ZrTaTiWC4 [Cm]
functional: BEEF-vdW
volume: 11 Å³/atom

Y2NbVO8 [I-4m2]
functional: hybrid DFT (HSE06)
volume: 14 Å³/atom